DFT results

According to hybrid DFT (HSE06), the (100) surface of MgAgCu2 (I4/mmm) (9.6 Å film) has a density of states N(E) averaged over approximately E_F ± 0.2 eV of 0.355 states/eV per atom.

According to MS-PBEl, P at the Se position (P_Se) (site 2 of 3) in barium triselenide (BaSe3) (P21212) (1 in 24) (remark: doubtful: it includes the strain energy of another functional's geometry) has a substitution energy E_sub of 1.64 eV.

At the hybrid DFT (HSE06) level, the CaAg2GaS4 (100) surface (I-42m) (16.9 Å film) (remark: doubtful: it includes the strain energy of another functional's geometry) shows an E_surf of 0.33 J/m2.

According to HSEsol, the Ba2SrAg (010) surface (Pnma) (11.1 Å film) has a density of states N(E) averaged over approximately E_F ± 0.2 eV of 1.130 states/eV per atom.

According to DFT (r2SCAN), Ga substituting for Sn in Ag5InSn (P4/mmm) (1 in 4) has a unit-cell parameter a of 4.157 Å, a unit-cell parameter c of 8.045 Å, an average nearest-neighbor distance at the 8-coordinate dopant site of 2.747 Å and an atomic volume change ΔΩ/Ω_0 of -1.518 %.

At the hybrid DFT (HSE06) level, a neutral Ca vacancy (9-fold site) in Ca3Pt2Ge3 (P21/m) (32-atom cell, from the pure elements) (remark: doubtful: it includes the strain energy of another functional's geometry) shows a formation energy of 2.80 eV.

At the DFT-PBEsol level, a neutral native Sb interstitial (Sb_i) in Ti2SbS (R3m) (52-atom cell, from the pure elements) shows a formation energy of 5.42 eV.

At the SevenNet-l3i5 (machine-learned potential) level, Cd8Te3Se4S (Cm) shows an average volume per atom of 31.7 Å^3/atom.

According to DFT (r2SCAN), a neutral Cr monovacancy (V_Cr) (site 1 of 2) in Cr2TiZr2N5 (R3m) (40-atom cell, from the pure elements) (remark: not the ground state; doubtful: the cell isn't fully relaxed) has a formation energy of 1.29 eV.

At the DFT (LDA) level, Lu substituting for Y in MgY2Cu2 (P4/mbm) (25% Lu) shows a density of states N(E) averaged over approximately E_F ± 0.4 eV of 0.819 states/eV per atom.

At the vdW-DF2 level, the Rh6Zn5B (001) surface (Immm) (6.1 Å film) shows a work function Φ of 5.04 eV.

According to DFT (LDA), Fe6PtPdNi4 (P4mm) has a density of states N(E) averaged over approximately E_F ± 0.4 eV of 0.971 states/eV per atom, a spin polarisation near the Fermi level of -30.73 % and a largest local magnetic moment (spin contribution) of 2.580 μB.

At the MACE-MPA-0 (machine-learned potential) level, IrNi5 (C2/m) shows a bulk modulus K of 235 GPa.

At the DFT (LDA) level, the Ca2LaCu (110) surface (P4mm) (10.2 Å film) shows a work function Φ of 2.86 eV.

According to DFT-PBEsol, Hf3Au5 (P4/mmm) has an elastic stiffness coefficient c33 of 251.1 GPa, an elastic stiffness coefficient c44 of 66.55 GPa and a polycrystalline Poisson's ratio ν (Hill average) of 0.381.

At the DFT (r2SCAN) level, In substituting for Al (site 1 of 4) in Al (P31m) (1 in 54) shows a substitution energy E_sub of 0.88 eV.